When BaRu₂O₆ (P3̄1m) is calculated with DFT-r2SCAN, the bulk elastic modulus is 100 GPa.
We ran DFT-r2SCAN on W₃Mo₃Te₈ (R3) and found that its bulk elastic modulus is 36 GPa.
We ran DFT-r2SCAN on ScRu₂Ga (Fm3̄m) and found that its bulk elastic modulus is 183 GPa.
When SrVTeO₆ (P312) is calculated with DFT-r2SCAN, the bulk elastic modulus is 104 GPa.